Relaxed structures from a DFT study of the aqueous cleavage of the Ti-O bond of Ti(OSiH3)2(OH)-OSiH3 (a cluster model of a silicate of Ti) by HCl; 3 further explicit waters, its parts already together

They can include metastable forms and fragments. Learned potentials proposed many of the starting structures.

The reactants' complex (1 Cl, 17 H, 7 O, 3 Si and 1 Ti atoms, singlet), relaxed in B3LYP-D4 in a continuum of water:
29
pbc="F F F"
O -0.071 0.146 1.734
Ti 0.043 0.351 -0.453
O -1.702 0.841 -0.398
Si -3.016 1.668 0.138
O 0.305 0.176 -2.242
Si 0.078 -0.75 -3.584
O 0.855 1.944 -0.114
Si 1.094 3.129 1.004
Cl 2.463 -1.23 2.814
O 1.954 -0.632 -0.159
O 0.538 -3.304 1.411
O -0.596 -1.699 -0.356
H -0.826 -0.384 2.037
H -2.848 3.114 -0.147
H -4.226 1.166 -0.56
H -3.176 1.471 1.601
H -1.358 -1.099 -3.726
H 0.878 -1.996 -3.482
H 0.518 0.018 -4.774
H 1.689 4.307 0.325
H 2.018 2.656 2.063
H -0.2 3.52 1.619
H 0.72 -0.236 2.198
H 2.083 -1.453 -0.662
H 2.246 -0.835 0.769
H 1.19 -2.756 1.907
H 1.064 -4.002 0.991
H -1.554 -1.811 -0.257
H -0.162 -2.32 0.306

The products' complex (1 Cl, 17 H, 7 O, 3 Si and 1 Ti atoms, singlet), relaxed in B3LYP-D4 in a continuum of water:
29
pbc="F F F"
O 1.021 -1.611 -0.01
Ti -0.025 -0.393 -0.974
O 1.073 -0.002 -2.375
Si 1.255 0.874 -3.755
O -1.181 -1.546 -1.748
Si -2.595 -1.808 -2.552
O 0.32 0.621 2.754
Si 0.022 1.599 4.064
Cl -1.481 1.529 -1.543
O 1.969 -1.374 2.521
O 1.077 1.11 0.18
O -1.322 -0.392 0.816
H 0.993 -0.133 2.808
H 2.475 0.395 -4.453
H 1.416 2.314 -3.437
H 0.085 0.692 -4.649
H -3.739 -1.332 -1.737
H -2.735 -3.266 -2.79
H -2.581 -1.098 -3.854
H -0.512 0.805 5.197
H -0.981 2.591 3.617
H 1.266 2.286 4.494
H 0.689 -2.524 -0.005
H 1.721 -1.486 1.566
H 2.902 -1.111 2.517
H 0.868 1.124 1.146
H 0.961 2.021 -0.135
H -2.099 0.181 0.708
H -0.864 -0.068 1.63

An intermediate (1 Cl, 17 H, 7 O, 3 Si and 1 Ti atoms, singlet), relaxed in B3LYP-D4 in a continuum of water:
29
pbc="F F F"
O -1.246 -1.359 0.399
Ti 0.296 -0.235 -0.639
O -0.608 -0.535 -2.2
Si -0.694 -1.441 -3.566
O -0.565 1.26 -0.04
Si -1.841 2.235 0.282
O 1.817 0.505 -1.335
Si 3.365 0.225 -1.809
Cl 1.316 -2.494 -0.746
O 0.12 1.059 3.377
O -2.019 -0.581 2.801
O 1.275 -0.271 1.313
H -1.546 -1.063 1.31
H -1.618 -0.773 -4.517
H 0.641 -1.567 -4.202
H -1.219 -2.796 -3.258
H -3.113 1.473 0.205
H -1.704 2.81 1.644
H -1.879 3.343 -0.706
H 3.971 1.521 -2.212
H 3.406 -0.701 -2.966
H 4.161 -0.347 -0.694
H -1.071 -2.311 0.459
H 0.564 0.986 4.238
H -0.014 2.011 3.237
H -1.338 0.063 3.104
H -2.858 -0.094 2.805
H 0.859 0.217 2.069
H 1.542 -1.141 1.648

An intermediate (1 Cl, 17 H, 7 O, 3 Si and 1 Ti atoms, singlet), relaxed in B3LYP-D4 in a continuum of water:
29
pbc="F F F"
O 0.309 1.898 -0.05
Ti -0.467 0.3 0.412
O -2.211 0.843 0.526
Si -3.784 0.377 0.461
O -0.108 0.232 2.21
Si -0.671 -0.352 3.636
O 1.484 -0.602 0.042
Si 2.17 -2.015 0.627
Cl -1.185 -2.06 0.39
O 2.921 0.59 -1.755
O -0.697 -0.006 -1.737
O 0.889 1.445 -3.397
H 1.006 2.018 -0.714
H -4.08 -0.28 -0.837
H -4.636 1.588 0.588
H -4.114 -0.556 1.565
H -2.143 -0.172 3.726
H -0.028 0.399 4.745
H -0.351 -1.792 3.786
H 1.843 -3.171 -0.236
H 3.638 -1.803 0.612
H 1.703 -2.238 2.007
H 3.436 1.337 -1.414
H 2.041 -0.102 -0.645
H 2.286 0.976 -2.403
H -0.129 0.508 -2.366
H -0.705 -0.927 -2.041
H 0.669 2.391 -3.408
H 0.913 1.176 -4.329

A reactant or product on its own (1 Cl, 7 H, 3 O, 2 Si and 1 Ti atoms, singlet), relaxed in B3LYP-D4 in a continuum of water:
14
pbc="F F F"
O 2.447 -0.493 1.246
Ti 0.845 0.285 0.982
Cl 0.535 1.908 2.535
O -0.433 -0.946 1.178
Si -1.759 -1.907 0.951
O 0.753 1.047 -0.621
Si 0.292 1.606 -2.111
H 3.271 -0.242 0.794
H -1.307 -3.286 0.65
H -2.563 -1.381 -0.178
H -2.566 -1.899 2.195
H -0.976 0.95 -2.507
H 1.359 1.286 -3.088
H 0.102 3.073 -2.025
